| Crystal | Space group | System | Method | Result |
|---|---|---|---|---|
| SrIrRu | Imma, #74 | - | r²SCAN | ρ_calc 11.11 g/cm3; average nearest-neighbor distance ⟨d_NN⟩ 2.803 Å; lattice constant a 5.141 Å; cell parameter along the b axis 5.590 Å; c-axis length 7.926 Å; mean distance between the ruthenium site and the 6 closest atoms 2.686 Å |
| sodium thioarsenate (Na3AsS4) | I-42m, #121 | - | GW (G0W0 from PBEsol) | calculated smallest direct gap 4.450 eV |
| MgMnCoPt | F-43m | - | PBEsol | net magnetic moment μ 1.04 μ_B/atom |
| ordered Sn0.5Ge0.5S0.25Se0.75 | I4/mmm, #139 | at 1 GPa | LDA | calculated bandgap energy 0.00 eV |